Simulation summary

## aqueous [Pb(C3H2O4)(OH)(H2O)2]⁻, distorted seesaw, singlet, ligand bound by 1 carboxyl O; ligand, in any protonation state: malonate
ωB97M-V/SMD//B3LYP-D4 with no outer waters results
intrinsic atomic orbital (IAO) charge of the Pb atom: 1.24 e
net IAO partial charge on the bound malonate: -1.60 e
average IAO charge per water ligand: 0.02 e
hydroxide ligand IAO charge: -0.68 e
max q_IAO(H): 0.409 e